First-principles data

Q: What does rev-vdW-DF2 give for Si₃H₈ adsorbed on Si-terminated NbSi₂(101̄2) precovered with 5.2 I per nm² (1.53 nm² cell) (remark: an adsorbed state may be short-lived)?
A: The longest Si-H bond length within the adsorbate is 1.50 Å and the Si-Si bond length within the adsorbate is 2.35 Å.

Task: estimate the rev-vdW-DF2 result for Si₂H₆_ad on the NiSi(111) facet terminated by both Ni and Si and already bearing CH₂CHCH₂ at a surface density of 1.7 nm⁻² (1.16 nm² cell) (remark: an adsorbed state may be short-lived; it may split as it lands).
Answer: longest Si-H bond length within the adsorbate 1.51 Å and Si-Si bond length within the adsorbate 2.35 Å

Task: estimate the rev-vdW-DF2 result for Si3H8 adsorbed on Si-terminated MnP-type RhSi(011) (axes b < a < c) precovered with 4.4 CH2CHCH2 per nm² (1.58 nm² cell).
Answer: longest Si-H bond length within the adsorbate 1.50 Å and Si-Si bond length within the adsorbate 2.35 Å

Task: estimate the rev-vdW-DF2 result for Si2H6 adsorbed on Si-terminated PtSi(011) (axes b < a < c) precovered with 3.8 CH3 per nm² (1.58 nm² cell).
Answer: longest Si-H bond length within the adsorbate 1.50 Å and Si-Si bond length within the adsorbate 2.35 Å

Task: estimate the rev-vdW-DF2 result for Si₂H₆ on Si-terminated tetragonal WSi₂(112) in the presence of preadsorbed bromine (6.4 × 10¹⁴ atoms/cm²) (1.24 nm² cell) (remark: the surface itself rearranges; the layer has a lower arrangement that the search missed).
Answer: longest Si-H bond length within the adsorbate 1.50 Å and Si-Si bond length within the adsorbate 2.35 Å